{"compound": "AuCu3-type TmIn3 (110) deposited on rhombohedral Al6Ge5 (10-11)", "method": "r2SCAN+rVV10", "remark": "this method failed a lab check: work of separation", "work of separation [J/m²]": 1.50}
{"compound": "Cu2 Ni7 Rh2", "space_group": "P-1", "method": "r2SCAN + SOC", "magnetic anisotropy constant [MJ/m³]": 0.21, "magnetic anisotropy energy [meV per magnetic atom]": 0.018, "magnetic anisotropy field [T]": 0.83, "magnetic hardness parameter": 0.81, "bound on the energy product [kJ/m³]": 81}
{"compound": "Ag4 Te4 Ti1", "space_group": "I-42m", "method": "r2SCAN+rVV10 and r2SCAN", "hole polaron mass [m_e]": 0.97}
{"compound": "Cu1 Fe1 Ni1", "space_group": "P4/nmm", "method": "r2SCAN + SOC", "magnetic anisotropy constant [MJ/m³]": -1.29, "magnetic anisotropy energy [meV per magnetic atom]": -0.14}
{"compound": "Cs2Pb3", "space_group": "C2/c", "method": "r2SCAN shifted to the HSE06 gap + SOC", "onset of direct absorption at 10 per μm [eV]": 0.33}
{"compound": "NaAuThTe3", "space_group": "Cmcm", "system": "197Au Mössbauer spectrum", "method": "r2SCAN+rVV10", "quadrupole splitting (Au) [mm/s]": -0.51, "field gradient Vzz (Au) [×10²¹ V/m²]": -4.64, "field gradient's asymmetry (Au)": 0.45}
{"compound": "Cu1 P1 S3", "space_group": "P4_2/mnm", "method": "r2SCAN + SOC", "remark": "The undoped crystal's own electrons and holes change the coefficient by 10 μV/K or more up to 10¹⁸ per cm³ at 900 K, and the second set's often at heavier doping and lower temperature too. Those values hang on the gap, and on giving electrons and holes the same relaxation time. r2SCAN usually makes a gap too narrow", "undoped conductivity over relaxation time (600 K) [×10¹⁸ per Ω m s]": 1.4e-05}
{"compound": "GaNbO4", "space_group": "C2/m", "system": "Ga on Nb's site", "method": "r2SCAN with HSE06 band edges", "unpaired electrons (charge +2)": 2}
{"compound": "Au1 Pt2 Rh1", "space_group": "R-3m", "system": "gold-197 Mössbauer spectra", "method": "r²SCAN", "quadrupole splitting (Au) [mm/s]": 0.19, "field gradient Vzz (Au) [×10²¹ V/m²]": 1.82, "field gradient's asymmetry (Au)": 0.00}
{"compound": "Eu1 Pb3", "space_group": "Pm-3m", "experiment": "Néel temperature 20 K (in 6.5 kOe field, magnetic measurements)", "method": "r2SCAN+U", "Neel temperature [K]": 21, "mean field temperature [K]": 30}
{"compound": "Cd1 Cu2 Se3 Sn1 Te1", "space_group": "Cm", "system": "Sb on the Sn site", "method": "HSE", "transition level above valence band (+1/0) [eV]": 0.44, "transition level below conduction band (+1/0) [eV]": 0.16}
{"compound": "MnP4", "space_group": "Cc", "system": "interstitial H", "method": "r2SCAN with HSE06 band edges", "transition level above valence band (0/-1) [eV]": 1.31, "transition level below conduction band (0/-1) [eV]": 0.41}
{"compound": "Cr1 La3 O6 S3 W1", "space_group": "P6_3/m", "method": "r2SCAN + SOC", "magnetic anisotropy constant [MJ/m³]": -0.037, "magnetic anisotropy energy [meV per magnetic atom]": -0.049}
{"compound": "Cu1 La1 O2", "space_group": "P6_3/mmc", "method": "GW (G₀W₀@r2SCAN)", "theoretical band gap [eV]": 4.21}
{"compound": "Ba1 I1 O6 Pt1", "space_group": "P312", "method": "r²SCAN", "energy of formation [eV per atom]": -1.07}
{"compound": "Ba1 Ir1 Rh1 Zn1", "space_group": "R3m", "system": "iridium-193 Mössbauer spectra", "method": "r²SCAN", "quadrupole splitting (Ir) [mm/s]": 2.28, "field gradient Vzz (Ir) [×10²¹ V/m²]": 14.8, "field gradient's asymmetry (Ir)": 0.00}
{"compound": "Ba6PdPtAu", "space_group": "P-31c", "method": "r²SCAN", "quadrupole coupling size (Au) [MHz]": 17.1, "highest NQR line (Au) [MHz]": 8.55}
{"compound": "Ba1 La2 O4", "space_group": "Fd-3m", "system": "vanadium on the La site", "method": "r2SCAN with HSE06 band edges", "remark": "further charges may be stable", "zero phonon line (hole capture at charge +1) [eV]": 2.80, "relaxation energy (hole capture at charge +1) [eV]": 1.36, "emission peak if radiative (hole capture at charge +1) [eV]": 1.44, "emission width at 300 K (hole capture at charge +1) [eV]": 0.76}
{"compound": "Au1 I4 K1 O12", "space_group": "P1", "method": "r²SCAN", "field gradient Vzz (Au) [×10²¹ V/m²]": 13.6, "field gradient's asymmetry (Au)": 0.18}
{"compound": "Li4 Mn1 O6 Ta1", "space_group": "C2", "method": "r2SCAN + SOC", "magnetic anisotropy constant [MJ/m³]": 0.0039, "magnetic anisotropy energy [meV per magnetic atom]": 0.0027}
{"compound": "amorphous Ge–Si–Se (43 at.% Ge, 24 at.% Si and 33 at.% Se)", "method": "r2SCAN with HSE06's shift", "remark": "a learned potential made the glass; this method missed its lab check", "refractive index at 1550 nm": 3.565}
{"compound": "CaYRh", "space_group": "I4mm", "method": "r2SCAN+rVV10", "field gradient Vzz (Y) [×10²¹ V/m²]": 0.73, "field gradient's asymmetry (Y)": 0.00}
{"compound": "Co2FeSe4", "space_group": "C2/m", "method": "r2SCAN + SOC", "orbital moments (spins along [0.01 0 1], Co) [μB]": 0.016, "orbital moments (spins along [0.01 0 1], Fe) [μB]": 0.068, "orbital moments (spins along b, Co) [μB]": 0.023, "orbital moments (spins along b, Fe) [μB]": 0.056}
{"compound": "fibrous red P", "space_group": "P-1", "system": "electrons", "method": "HSE06 + SOC", "Seebeck coefficient at 600 K (doping 1e+21 per cm³) [μV/K]": -118}
{"compound": "monoclinic Sr2Ru3O10 (110) deposited on orthorhombic Ba3P4 (100)", "method": "r2SCAN+rVV10", "interface dipole [eV]": 2.42}
{"compound": "Ce1 N2 Pa1 Se1", "space_group": "Cm", "method": "r²SCAN", "energy above hull [meV/atom]": 0.0, "cohesive energy [eV/atom]": 6.55, "density [g/cm³]": 7.84, "formation energy with spin-orbit coupling [eV/atom]": -2.075}
{"compound": "Ga1 Ir2 Zn2", "space_group": "P4/mbm", "system": "iridium-193 Mössbauer spectra", "method": "r²SCAN", "quadrupole splitting (Ir) [mm/s]": -0.11, "field gradient Vzz (Ir) [×10²¹ V/m²]": -0.67, "field gradient's asymmetry (Ir)": 0.73}
{"compound": "scheelite-type CaWO4", "system": "Cl on the O site, in the growth that favours it most", "method": "r2SCAN with HSE06 band edges", "remark": "further charges may be stable", "formation energy with Fermi level at valence band top (charge +1) [eV]": -1.51, "formation energy with Fermi level at valence band top (charge 0) [eV]": 2.37}
{"compound": "Nb (110)/LiAlO2 (100) (γ-LiAlO2 type)", "method": "r2SCAN+rVV10 with HSE06 band edges", "electron barrier [eV]": 2.14}
{"compound": "Au3 Lu3 Sb4", "space_group": "I-43d", "method": "r²SCAN", "quadrupole coupling size (Au) [MHz]": 27.0, "highest NQR line (Au) [MHz]": 13.5}
{"compound": "PbUO2(SeO3)2", "space_group": "Pmc21", "system": "Nb on U's site, in the growth that favours it most", "method": "r2SCAN with HSE06 band edges", "formation energy with Fermi level at valence band top (charge 0) [eV]": 2.48, "formation energy with Fermi level at valence band top (charge -1) [eV]": 3.74}
{"compound": "Be1 Te2 Zn1", "space_group": "Cm", "method": "r2SCAN+rVV10 and r2SCAN", "hole polaron mass [m_e]": 0.51}